Computed values

tetragonal V2Al (space group I4/mmm, No. 139) was studied in MACE-MPA-0 (machine-learned potential) (remark: without LO-TO splitting), where its highest-frequency Γ mode without LO–TO splitting equals 342 cm-1.
D03 Fe3Ga (+4.5% shear strain between [001] and [110]) was studied in PBEsol, where its net magnetic moment μ equals 1.5 μ_B/atom.
rhombohedral Pb5S3Se2 (space group R-3m, No. 166) (-3% uniaxial strain along [0001]) was studied in r2SCAN (remark: without LO-TO splitting), where its highest-frequency Γ mode without LO–TO splitting equals 230 cm-1.
Within rev-vdW-DF2, orthorhombic HfNi5 (space group Cmmm, No. 65) (+3% biaxial strain in the (100) plane, other dimensions held) (remark: doubtful: the average over energy may be far from the value at the Fermi level itself, and can even change the other way) is found to have a density of electronic states g(E) within roughly 0.2 eV on either side of the Fermi level of 1.089 states/eV per atom.